Simulation summary

r2SCAN run on rhombohedral MnFe₂VO₆ (manganese iron vanadium oxide) (R3, rhombohedral) finished: net moment = 0.10 μB per atom
PBE run on triclinic BeB₃O₅F (P1, triclinic) finished: net moment = 0.00 μB per atom
r2SCAN+rVV10 run on tetragonal BiCeNSe₂ (P4/nmm, tetragonal) finished: net moment = 0.00 μB per atom
r2SCAN+U run on tetragonal He₂FeSiF₆ (I4/mmm, tetragonal) finished: net moment = 0.00 μB per atom